DFT results

1. Ti3VN4 [Cmmm], neutral V-on-Ti antisite (site 1 of 2), 32-atom cell, from the pure elements: r²SCAN formation energy 1.61 eV
2. Ni3RhSe8 [P-3m1, no. 164], neutral vacant Se site (Vac(Se)) (next to 2 Ni and 1 Rh), 36-site supercell, all Δμ = 0 relative to the elemental phases: rVV10 formation energy 1.24 eV
3. Ga4SSeTe2, neutral vacant Ga site (Vac(Ga)) (site 5 of 8) in a sheet, 32-site supercell, all Δμ = 0 relative to the elemental phases: r2SCAN+D3(BJ) (remark: doubtful: it includes the strain energy of another functional's geometry) formation energy 2.56 eV
4. AlGa3N3P [P3m1, no. 156], neutral Al-on-Ga antisite (Al(Ga)) (site 2 of 6), 48-site supercell, all Δμ = 0 relative to the elemental phases: HSE06 (remark: doubtful: it includes the strain energy of another functional's geometry) formation energy -0.90 eV
5. WSTe, neutral Te vacancy in a sheet, 48-atom cell, from the pure elements: LDA (remark: doubtful: it includes the strain energy of another functional's geometry) formation energy 1.68 eV
6. In2GaAl5N8 [Cm], neutral Ga-on-In antisite (site 1 of 2), 32-atom cell, from the pure elements: BLYP (remark: doubtful: it includes the strain energy of another functional's geometry) formation energy -1.86 eV
7. CaY2ZrAs4 [P2/m], neutral Ca-on-Zr antisite, 32-atom cell, from the pure elements: r2SCAN+SOC (remark: doubtful: it includes the strain energy of another functional's geometry) formation energy 0.86 eV
8. Au2Pt [P-3m1, no. 164], neutral O in an interstitial position (O(i)), in the platinum-rich limit, using a cell of 27 atoms: PBEsol formation energy 1.44 eV